Computed values

tetragonal Ga2AsP(100) [zincblende (110)]/tetragonal InGaP2(100) [zincblende (110)]; r²SCAN+rVV10 with dielectric-dependent hybrid r²SCAN band edges (remark: not checked against measurements); hole barrier from Ga2AsP into InGaP2 0.17 eV; electron barrier from InGaP2 into Ga2AsP 0.12 eV
orthorhombic GeSe(001)/cubic SiC2N4(110); r²SCAN+rVV10 with HSE06 band edges; hole barrier from GeSe into SiC2N4 2.37 eV; electron barrier from SiC2N4 into GeSe -1.86 eV
cubic AlAs(110)/tetragonal AgInS2(110), coincidence cell 2; r²SCAN+rVV10 with HSE06 band edges (remark: this method missed its lab check); hole barrier from AlAs into AgInS2 0.29 eV; electron barrier from AgInS2 into AlAs 0.81 eV
orthorhombic BiInO3(010)/monoclinic As2Se3(010); r²SCAN+rVV10 with HSE06 band edges; hole barrier from BiInO3 into As2Se3 -1.46 eV
F-43m CdS(110) on P-4m2 AlInAs2(100) [zincblende (110)]; r²SCAN+rVV10 with HSE06 band edges (remark: not checked against measurements); hole barrier from CdS into AlInAs2 -1.37 eV; electron barrier from AlInAs2 into CdS -0.65 eV
half-Heusler YNiSb(110)/perovskite NdScO3(100); r²SCAN+rVV10 with HSE06 band edges (remark: 4f levels left out); hole barrier from YNiSb into NdScO3 3.66 eV; electron barrier from NdScO3 into YNiSb -2.06 eV
orthorhombic PdS2(001)/cubic BaO(100); r²SCAN+rVV10 with HSE06 band edges; hole barrier from PdS2 into BaO 0.04 eV; electron barrier from BaO into PdS2 -2.28 eV
tetragonal ZnSnAs2(110)/cubic GaAs(110); r²SCAN+rVV10 (remark: not checked against measurements); hole barrier from ZnSnAs2 into GaAs 0.11 eV; electron barrier from GaAs into ZnSnAs2 -0.54 eV
trigonal GeO2(10-10)/tetragonal ZnF2(101); r²SCAN+rVV10 with HSE06 band edges; hole barrier from GeO2 into ZnF2 0.04 eV; electron barrier from ZnF2 into GeO2 -0.68 eV
tetragonal InGaP2(100) [zincblende (110)]/tetragonal ZnSnP2(110); r²SCAN+rVV10 with dielectric-dependent hybrid r²SCAN band edges (remark: not checked against measurements); hole barrier from InGaP2 into ZnSnP2 -0.07 eV; electron barrier from ZnSnP2 into InGaP2 0.05 eV
I-4 ZnAl2Se4(100) on F-43m GaP(100); r²SCAN+rVV10 with HSE06 band edges; hole barrier from ZnAl2Se4 into GaP -1.74 eV; electron barrier from GaP into ZnAl2Se4 -0.72 eV
F-43m BAs(110) on R-3c AlF3(01-12); r²SCAN+rVV10 with HSE06 band edges; hole barrier from BAs into AlF3 7.47 eV; electron barrier from AlF3 into BAs -1.52 eV
P42/nmc Zn3P2(001) on Pbca PdS2(001); r²SCAN+rVV10 with HSE06 band edges; hole barrier from Zn3P2 into PdS2 0.43 eV; electron barrier from PdS2 into Zn3P2 0.69 eV
hexagonal CuI(10-10)/tetragonal Ga2Te5(100); r²SCAN+rVV10 with HSE06 band edges; hole barrier from CuI into Ga2Te5 0.65 eV; electron barrier from Ga2Te5 into CuI 1.75 eV
hexagonal MoSe2(0001)/orthorhombic SiS2(010); r²SCAN+rVV10 with HSE06 band edges; hole barrier from MoSe2 into SiS2 1.64 eV; electron barrier from SiS2 into MoSe2 -0.83 eV
tetragonal Ba2ZnN2(001)/rock-salt KF(100); r²SCAN+rVV10 with HSE06 band edges; hole barrier from Ba2ZnN2 into KF 6.75 eV; electron barrier from KF into Ba2ZnN2 -0.47 eV
hexagonal CdSe(10-10)/cubic PbS(111); r²SCAN+rVV10 with HSE06 band edges; hole barrier from CdSe into PbS -1.13 eV
PbFCl-type LaSF(001)/cubic AlAs(100); r²SCAN+rVV10 with HSE06 band edges; hole barrier from LaSF into AlAs -2.26 eV; electron barrier from AlAs into LaSF -1.89 eV
hexagonal InGaO3(0001)/orthorhombic LaYO3(110); r²SCAN+rVV10 with HSE06 band edges; hole barrier from InGaO3 into LaYO3 -1.09 eV; electron barrier from LaYO3 into InGaO3 -4.15 eV
trigonal AgScSe2(10-12)/tetragonal LaCuOSe(101); r²SCAN+rVV10 with HSE06 band edges; hole barrier from AgScSe2 into LaCuOSe 0.24 eV; electron barrier from LaCuOSe into AgScSe2 -1.04 eV
cubic GaSb(110)/chalcopyrite CuAlTe2(110), coincidence cell 4; hybrid DFT (HSE06) (remark: this method missed its lab check); hole barrier from GaSb into CuAlTe2 0.59 eV; electron barrier from CuAlTe2 into GaSb -0.87 eV
orthorhombic BiVO4(010)/X1-La2SiO5(100); r²SCAN+rVV10 with HSE06 band edges; hole barrier from BiVO4 into La2SiO5 -0.27 eV; electron barrier from La2SiO5 into BiVO4 -2.96 eV
P63mc GaN(10-10) on 6H SiC(0001)A, fit 2; r²SCAN+rVV10 with HSE06 band edges (remark: this method missed its lab check); hole barrier from GaN into SiC -0.75 eV; electron barrier from SiC into GaN -0.46 eV
tetragonal MgSiAs2(101)/tetragonal AgInS2(101), coincidence cell 2; hybrid DFT (HSE06) (remark: this method missed its lab check); hole barrier from MgSiAs2 into AgInS2 -0.05 eV; electron barrier from AgInS2 into MgSiAs2 0.25 eV